We ran RPBE//rev-vdW-DF2 on MoCl4 adsorbed on Mo(321) precovered with 7.2 CH3 per nm² (1.11 nm² cell) (remark: the same calculation in rev-vdW-DF2 missed its lab check on clean surfaces; the layer rearranges into a higher form than its reference, and a lower one may exist; an adsorbed state may be short-lived; it may split as it lands; the search may have missed a lower arrangement of the layer) and found that its shift in adsorption energy vs. the clean surface (positive if weaker) is 3.69 eV.

We ran rev-vdW-DF2 on atomic H coadsorbed with 12.6 preadsorbed Si atoms per nm² on Ru(0001) (periodic surface cell of 1.59 square nanometres) (remark: this method missed its lab check on clean surfaces; an adsorbed state may be short-lived; the layer has a lower arrangement that the search missed; the search may have missed a lower arrangement of the layer; the clean surface's cell may differ in width) and found that its shift in adsorption energy vs. the clean surface (positive if weaker) is 0.04 eV.